1. wurtzite aluminium nitride, O_N defect, charge -1, Cs symmetry: r²SCAN smallest bond length r(O–Al) at the defect centre 1.747 Å, net integrated spin magnetization 0 μ_B